Calculated properties

* Mo(110)-(2×1) with 0.5 ML of O in threefold hollow sites, surface Mo atom (bonded to O, H and 10 Mo; 1.2 Å below the adsorbate-free surface's top heavy atom; one of 2 alike) beside reacted SiH2(NHtBu)2 (split into C8H21N2Si (on O) and H (on Mo)), adsorption density 0.55 nm⁻²: r2SCAN+rVV10 (remark: other products may be lower) molybdenum–oxygen bond length 2.05 Å, molybdenum–hydrogen bond length 2.06 Å, length of the shortest molybdenum–molybdenum bond 2.60 Å, Mo-Mo bond length (max) 3.21 Å